Computed values

formula; symmetry; functional; electron effective mass [m0]
ScTaO4 (scandium orthotantalate); P-1; GGA-PBEsol; 1.46
Si3GeP4SeO; P1; mBJ; 0.37